CdBe2Se3 (Cc) by PET-OMAD-S (machine-learned potential) -> Debye temperature from elastic constants 312.2 K
ScHfCu (I4mm) by GGA-PBEsol -> Debye temperature from elastic constants 279.7 K
tetragonal LaMoN2 (P4/mmm) by GGA-PBEsol (remark: doubtful: it relaxed to a cell whose proportions differ from the given one's by over 8%) -> Debye temperature from elastic constants 544.4 K
tetragonal Ga4SiGeSe2 (I-4) by r2SCAN meta-GGA -> Debye temperature from elastic constants 320.1 K, hole effective mass (harmonic mean over directions) 0.170 m0